Calculated properties

- Bi3ScO6 (space group R-3), interstitial Bi: r2SCAN with HSE06 band edges (remark: further charges may be stable) zero-phonon energy for hole capture at a centre of charge -1 1.88 eV, relaxation energy for hole capture in charge state -1 0.89 eV, mean energy of the phonons coupled to hole capture by a centre of charge -1 24 meV, classical hole capture barrier (q = -1) 0.27 eV, PL band maximum ħω_max for radiative capture of a VBM hole in charge state -1 0.99 eV, spectral width of the emission at T = 300 K (h⁺ capture, initial q = -1) 0.52 eV
- cubic zirconium oxysulfide, self-trapped hole: DFT (r2SCAN) (remark: no self-trapped carrier was found) trapping energy 0.00 eV